Simulation summary

compound & symmetry & theory & logarithmic volume derivative of the magnetic moment & B [GPa] \\
\hline
PdCo$_{7}$ & Fm$\bar{3}$m, cubic & r²SCAN & 0.39 & 202 \\
Co$_{3}$V$_{2}$Si & P6$_{3}$/mmc, hexagonal & r²SCAN & 4.21 & 179 \\
GaPtCe & Pnma, orthorhombic & r²SCAN & 0.81 & 99.3 \\
Ti3Au5 & P4/mmm & r²SCAN & 1.63 & 156 \\
CaCr2B6 & Immm & r²SCAN & 5.01 & 184 \\
Ir$_{2}$MnW & P4/mmm, tetragonal & r²SCAN & 2.34 & 281 \\
RhNi$_{2}$S$_{4}$ & P$\bar{1}$, triclinic & r²SCAN & 3.83 & 97.4 \\
La4Cu & I4/m & r²SCAN & 1.95 & 29.5 \\
CoPd6Cu & Fm-3m & r²SCAN & 0.61 & 175 \\
Cu$_{3}$Sr$_{2}$BaO$_{6}$ & P4/mmm, tetragonal & r²SCAN & 6.70 & 87.3 \\
Rh$_{4}$CrMo & Amm2, orthorhombic & r²SCAN & 1.95 & 247 \\
InV$_{2}$TaC$_{2}$ & P6$_{3}$/mmc, hexagonal & r²SCAN & 5.51 & 180 \\
MnRuIr2 & P4/mmm & r²SCAN & 1.87 & 263 \\
Bi$_{2}$FeZr$_{3}$Sc$_{3}$ & P$\bar{6}$2m, hexagonal & r²SCAN & 1.02 & 75.2 \\
VTe$_{3}$ & Cmcm, orthorhombic & r2SCAN+rVV10 & 3.15 & 31.0 \\
CoFe$_{5}$ & P$\bar{3}$m1, trigonal & r²SCAN & 0.63 & 173 \\